Simulation summary

formula; symmetry; system; measured; functional; result
MnMgSi; Pnma; -; -; r²SCAN; "largest atomic moment 3.41 μB; magnetisation 0.00 T; size of the spin polarisation at Fermi level 0.00 %; lead of parallel spins over the best other order -120 meV per magnetic atom"
(11-20)-oriented Ru3Ti2Sc surface; P-3m1; -; -; r²SCAN; work function 4.25 eV
PtZn4O5; P42/mmc; -; -; r²SCAN; volume 12.0 Å³ per atom
GaY4S3; I4/mmm; -; -; r²SCAN; magnetic moment 0.00 μB per atom
CrGeO4; Cmmm; -; -; r²SCAN; "largest atomic moment 1.82 μB; magnetisation 0.41 T; size of the spin polarisation at Fermi level 100 %; lead of parallel spins over the best other order 19.2 meV per magnetic atom"
TaVO5; Pnma; -; -; r2SCAN+U+rVV10; volume 13.7 Å³ per atom
Hg2GeTe4; I-4; temperature: 600, bands: hse06, carriers: holes, doping: 19; -; strained cells' stresses (r2SCAN+rVV10); longitudinal modulus, as AMSET was given it 54 GPa
ordered ZnGa0.5Al1.5; Cmcm; -; -; optB86b-vdW; "density 4.80 g/cm³; energy above competing phases 40 meV/atom; states at Fermi level 0.34 per eV per atom"
orthorhombic MgGeN2; -; temperature: 300; -; Boltzmann equation in r2SCAN; "mean lattice thermal conductivity at 300 K by the Boltzmann equation in r2SCAN 65.50 W/(m K); lattice thermal conductivity in its worst direction at 300 K by the Boltzmann equation in r2SCAN 62.66 W/(m K); ratio of the best direction's lattice thermal conductivity to the worst's at 300 K by the Boltzmann equation in r2SCAN 1.08; mean width of the phonons, as a share of their frequency, at 300 K by the Boltzmann equation in r2SCAN 0.41 %; share of the lattice thermal conductivity that is tunnelling between modes at 300 K by the Boltzmann equation in r2SCAN 0.40 %"
NbTa4Ti3Gd4Ca3NaO28; P1; -; -; r2SCAN with the gap of HSE06, with independent particles; "film's extinction coefficient k at 193 nm 1.09; film's refractive index n at 193 nm 2.52"
Mo7V; P4/mmm; -; -; r²SCAN; magnetic moment 0.00 μB per atom
Hf3Se4; P63/m; -; -; r²SCAN; magnetic moment 0.00 μB per atom
V2NiSe6; C2/m; -; -; r²SCAN; magnetic moment 0.00 μB per atom
SrZnGaSi5As2; P-3m1; -; -; r²SCAN; "shear modulus 54 GPa; Young's modulus 131 GPa"
ScHO; F-43m; -; -; HSE; magnetic moment 0.00 μB per atom
CrCaP2O7; P21/c; -; -; PBEsol+U, of the electrons alone, at long wavelengths; "refractive index 1.753; birefringence 0.027"
Rh3AsO12P2; Cmcm; -; -; r²SCAN; "shear modulus 75 GPa; Young's modulus 189 GPa"
BaSe2; C2221; temperature: 300; -; Boltzmann equation in r2SCAN+rVV10; "mean lattice thermal conductivity at 300 K by the Boltzmann equation in r2SCAN 1.45 W/(m K); lattice thermal conductivity in its worst direction at 300 K by the Boltzmann equation in r2SCAN 1.27 W/(m K); ratio of the best direction's lattice thermal conductivity to the worst's at 300 K by the Boltzmann equation in r2SCAN 1.30; mean width of the phonons, as a share of their frequency, at 300 K by the Boltzmann equation in r2SCAN 2.81 %; share of the lattice thermal conductivity that is tunnelling between modes at 300 K by the Boltzmann equation in r2SCAN 10.97 %"
CdAs2; Aea2; temperature: 300, bands: hse06, carriers: holes, doping: 19; -; AMSET without the carriers' screening of phonons (r2SCAN's bands fitted to HSE06's, with spin-orbit coupling); "Seebeck coefficient with 10¹⁹ holes per cm³ at 300 K by AMSET 343 μV/K; peak power factor with holes at 300 K by AMSET 12.7 μW/(cm K²); peak power factor with holes at 300 K by AMSET along the best axis 16.2 μW/(cm K²); ratio of the best axis's peak power factor with holes at 300 K by AMSET to the worst axis's at that doping 1.5; peak figure of merit with holes at 300 K for an assumed lattice 0.31"
GaCd2Mg5; I4/mcm; -; -; r²SCAN; magnetic moment 0.00 μB per atom
InRh2Sc; Fm-3m; -; -; r²SCAN; "density 9.30 g/cm³; energy above competing phases -45 meV/atom; cohesive energy 5.25 eV/atom; states at Fermi level 0.16 per eV per atom"
BiSb3SiTe3; P-31m; spin polarisation off; -; r2SCAN+rVV10; formation energy -0.11 eV per atom
Ti4Bi4CaO15; Cmc21; -; static permittivity = 139 (bismuth layer-structured, m=4, ceramic, 298 K); HSE; static dielectric constant 67.8
Co2YGe; Pnma; -; -; r²SCAN; bulk modulus 110 GPa